gaseous Rh(CH3)2F4 | ωB97M-V//ωB97X-D3(BJ) | ground-state spin multiplicity 2